Simulation summary

GaAs, Ga-site W, charge 0, spin 1/2, about D2d symmetry, nucleus: As with 4 Ga at 2.45 to 2.46 Å, 4.71 Å from the atom with the most spin, mean of 8 alike / r2SCAN on HSE06 geometries (remark: the ground state is unsure; the isotropic part lacks core polarization; in a test radical the isotropic part was over 25% off the all-electron value) / ⁷⁵As isotropic hyperfine coupling constant a_iso 1.07 MHz / b(⁷⁵As) (anisotropic hf term, A∥ = a + 2b) 1.14 MHz
alpha-quartz SiO2 [P3221], As on Si's site next to S on O's site, charge 0, spin 1/2, about C1 symmetry, nucleus: As with 3 O at 1.75 to 1.79 Å and 1 S at 2.34 Å, part of the defect, 2.34 Å from the atom with the most spin / DFT-HSE06 (remark: the isotropic part lacks core polarization; in a test radical the isotropic part was over 25% off the all-electron value) / ⁷⁵As isotropic hyperfine coupling constant a_iso 3348 MHz / b(⁷⁵As) (anisotropic hf term, A∥ = a + 2b) 65.2 MHz